Ca₂PdPt [Fm3̄m] / OFR2 (remark: doubtful) / mean Fermi velocity 5.538 10⁵ m/s
AuLaPdTi₂ [I4mm] / DFT-r2SCAN / volume 21.5 Å³ per atom
IrMgRuTi [Imm2] / DFT-PBEsol / volume 14.3 Å³ per atom
HLuOSe [P2₁/m] / HISS / theoretical band gap 3.52 eV
B₂PtRh [I4̄m2], pressurized to 3 GPa / DFT-r2SCAN / density of states within about 0.2 eV of the Fermi level 0.448 states/eV per atom / mean Fermi velocity 5.048 10⁵ m/s
Ge₇Si₄Sn [P1], biaxial ε_∥ = +0.8%, (001) plane / DFT-PBEsol / volume 22.9 Å³ per atom
AlCl₈Cu₂Ga [C2] / DFT-PBEsol / mean electronic relative permittivity 3.244 / long-wavelength refractive index (mean over directions) 1.801
Mg₂N₂Zn [C2/m] / DFT-PBEsol / shear modulus (Hill average) 41.98 GPa / Young's modulus (Hill average) 109.4 GPa / Poisson's ratio (Hill average) 0.303 / longitudinal speed of sound in a polycrystal 6.448 km/s / transverse speed of sound in a polycrystal 3.427 km/s
Au₂Ga₂HfLa [P6̄m2] / DFT-r2SCAN / theoretical band gap 0.00 eV
Pt2Te3S [P-3m1] / rVV10 / elastic constant C44 22.88 GPa / highest zone-centre vibration of the computed cell 259.5 cm⁻¹ / Poisson's ratio (Hill average) 0.276
AlIrMo₃Ti₃ [R3] / DFT-r2SCAN / resistivity from phonons at 300 K (in the basal plane) 94.65 μΩ cm / resistivity from phonons at 300 K (along c) 83.65 μΩ cm / electron-phonon coupling constant λ 0.512 / electrons' mean free path at 300 K 2.461 nm
BaBiFMg [P4/nmm], ε_biax = +2% in the (001) plane, all other strains zero / DFT-r2SCAN / lowest optical phonon at the zone centre (negative if imaginary) 50.12 cm⁻¹ / mean electronic relative permittivity 7.243 / long-wavelength refractive index (mean over directions) 2.691